- monoclinic ZrO$_{2}$ [P2$_{1}$/c, No. 14], carbon dopant on an oxygen site (C$_{O}$), charge +2, spin 1, on the O site with 3 Zr at a mean 2.09 Å, about C1 symmetry, nucleus: Zr with 6 O at 2.03 to 2.32 Å and 1 C at 2.44 Å, 2.44 Å from the atom with the most spin: r²SCAN on HSE06 geometries (remark: this charge is never the stable one; the ground state is unsure; the isotropic part lacks core polarization; in a test radical the isotropic part was over 25% off the all-electron value) axial ⁹¹Zr hyperfine coupling b (A∥ = a + 2b) -5.15 MHz